Simulation summary

We ran HISS on the complex formed by a Zn-on-Ga substitution and a missing Ga atom in cubic gallium arsenide (μ_tot(q = 0) = 2 μB, μ_tot(q = -1) = 1 μB) (remark: the same atoms are lower as another defect; it has rearranged away from the named sites; such values missed their lab check) and found that its relaxation energy in charge state 0, from the equilibrium geometry of charge state -1 is 0.62 eV and its relaxation energy in charge state -1, from the equilibrium geometry of charge state 0 is 0.70 eV.